Calculated properties

C9H3N3 [P2_1] by r²SCAN+rVV10 => average QTAIM charge of C 0.36 e, average QTAIM charge of H 0.17 e, average QTAIM charge of N -1.26 e
Ni2W [Immm] by r²SCAN => average QTAIM charge of W 0.64 e, average QTAIM charge of Ni -0.32 e
AlCl3O2S [P-1] by r²SCAN+rVV10 => average QTAIM charge of Al 2.53 e, average QTAIM charge of S 2.29 e, average QTAIM charge of Cl -0.63 e, average QTAIM charge of O -1.47 e
As2O7Si2 [P-1] by r²SCAN+rVV10 => average QTAIM charge of Si 3.34 e, average QTAIM charge of As 1.92 e, average QTAIM charge of O -1.50 e
C16H12O10 [P-1] by r²SCAN+rVV10 => average QTAIM charge of C 0.48 e, average QTAIM charge of H 0.39 e, average QTAIM charge of O -1.24 e
Cu2NbSn4Ti [P4mm] by r²SCAN => average QTAIM charge of Ti 1.22 e, average QTAIM charge of Nb 0.81 e, average QTAIM charge of Cu -0.28 e, average QTAIM charge of Sn -0.37 e
CaGaO6Te [P-31c] by r²SCAN => average QTAIM charge of Ca 1.68 e, average QTAIM charge of Ga 2.01 e, average QTAIM charge of Te 3.44 e, average QTAIM charge of O -1.19 e
ordered Mn2Ga0.5Al2.5 [C2/m] by r²SCAN => average QTAIM charge of Mn -0.50 e, average QTAIM charge of Ga -0.43 e, average QTAIM charge of Al 0.48 e
Al4BaZn9 [I4/mcm] by r²SCAN => average QTAIM charge of Ba 1.19 e, average QTAIM charge of Zn -0.47 e, average QTAIM charge of Al 0.75 e
Al11CaCr [C2/m] by r²SCAN => average QTAIM charge of Ca 1.33 e, average QTAIM charge of Cr -0.68 e, average QTAIM charge of Al -0.06 e
PtRh3Se8 [C2/m] by r²SCAN+rVV10 => average QTAIM charge of Pt 0.14 e, average QTAIM charge of Rh 0.31 e, average QTAIM charge of Se -0.13 e
GaRu6Zr5 [Immm] by r²SCAN => average QTAIM charge of Zr 1.58 e, average QTAIM charge of Ru -1.34 e, average QTAIM charge of Ga 0.17 e
Tl2UTe2O8 [P-1] by r²SCAN => average QTAIM charge of Tl 0.79 e, average QTAIM charge of U 3.05 e, average QTAIM charge of Te 2.34 e, average QTAIM charge of O -1.16 e
CoNpRbS3 [P2_1/m] by r²SCAN+rVV10 => average QTAIM charge of Rb 0.83 e, average QTAIM charge of Co 0.66 e, average QTAIM charge of Np 1.94 e, average QTAIM charge of S -1.14 e
BiHf2Sb [P4mm] by r²SCAN => average QTAIM charge of Hf 1.14 e, average QTAIM charge of Bi -1.03 e, average QTAIM charge of Sb -1.25 e
As2CuPdSr [P4/nmm] by r²SCAN => average QTAIM charge of Sr 1.42 e, average QTAIM charge of Pd -0.31 e, average QTAIM charge of Cu 0.03 e, average QTAIM charge of As -0.57 e
Pb4BiO4(PO4) [P-1] by r²SCAN+rVV10 => average QTAIM charge of Pb 1.33 e, average QTAIM charge of Bi 1.88 e, average QTAIM charge of P 3.85 e, average QTAIM charge of O -1.38 e
Al2SbTi5 [I4/mcm] by r²SCAN => average QTAIM charge of Ti 0.83 e, average QTAIM charge of Al -1.16 e, average QTAIM charge of Sb -1.82 e
Cs2O7Pu2 [C2/m] by r²SCAN+U => average QTAIM charge of Cs 0.90 e, average QTAIM charge of Pu 2.70 e, average QTAIM charge of O -1.03 e
Hf5TiIn4 [P4/mmm] by r²SCAN => average QTAIM charge of Hf 0.50 e, average QTAIM charge of Ti 0.67 e, average QTAIM charge of In -0.80 e
RbAg2FeV2O8 [P-3] by r²SCAN+U => average QTAIM charge of Rb 0.87 e, average QTAIM charge of Ag 0.69 e, average QTAIM charge of Fe 2.02 e, average QTAIM charge of V 2.25 e, average QTAIM charge of O -1.10 e
Cu3InLa2 [Fmmm] by r²SCAN => average QTAIM charge of La 1.45 e, average QTAIM charge of Cu -0.70 e, average QTAIM charge of In -0.81 e
Y3InN [Pm-3m] by r²SCAN => average QTAIM charge of Y 1.50 e, average QTAIM charge of In -2.41 e, average QTAIM charge of N -2.10 e
FePd2 [Immm] by r²SCAN => average QTAIM charge of Fe 0.76 e, average QTAIM charge of Pd -0.38 e